Formula & Symmetry & Case & Theory & Result \\
\hline
Pb5Se4Te & R-3m & (11-20) surface, 4.4 Å film & DFT (PBEsol) & average nearest-neighbour interatomic distance 2.838 Å; z$_{max}$ − z$_{min}$ of the slab's atomic positions 2.452 Å; minimum atomic pair distance r$_{min}$ 2.813 Å \\
Sc2InAlN4 & C2/m & (010) surface, 6.4 Å film & DFT (PBE) & average nearest-neighbour interatomic distance 2.017 Å; z$_{max}$ − z$_{min}$ of the slab's atomic positions 4.877 Å; minimum atomic pair distance r$_{min}$ 1.898 Å \\
CdI2-type SnSe$_{2}$ & - & free-standing 2D crystal, 2-layer & PBE+D3(BJ) & average nearest-neighbour interatomic distance 2.731 Å; z$_{max}$ − z$_{min}$ of the atomic positions 9.186 Å; average interlayer spacing 5.986 Å \\
ZrTiTe4 & P2/m & sheet, 3 layers & PBE+D3(BJ) & average nearest-neighbour interatomic distance 2.792 Å; z$_{max}$ − z$_{min}$ of the atomic positions 16.63 Å; average interlayer spacing 6.488 Å \\
Ga$_{2}$In$_{2}$S$_{3}$Te & Cm & free-standing 2D crystal, 2-layer & PBE+D3(BJ) & average nearest-neighbour interatomic distance 2.460 Å; z$_{max}$ − z$_{min}$ of the atomic positions 14.10 Å; average interlayer spacing 8.332 Å \\
Pt$_{3}$Co$_{2}$Fe(010) slab & C2/m & 5.7 Å thick layer & DFT (PBE) & average nearest-neighbour interatomic distance 2.628 Å; z$_{max}$ − z$_{min}$ of the slab's atomic positions 3.785 Å; minimum atomic pair distance r$_{min}$ 2.620 Å \\
hcp Al(11$\bar{2}$0) slab & - & 8.5 Å thick layer & DFT (PBE) & average nearest-neighbour interatomic distance 2.759 Å; z$_{max}$ − z$_{min}$ of the slab's atomic positions 6.879 Å; minimum atomic pair distance r$_{min}$ 2.753 Å \\
MnAs(100) slab & Pnma & 8.1 Å thick layer & DFT (PBEsol) & average nearest-neighbour interatomic distance 2.410 Å; z$_{max}$ − z$_{min}$ of the slab's atomic positions 8.028 Å; minimum atomic pair distance r$_{min}$ 2.372 Å \\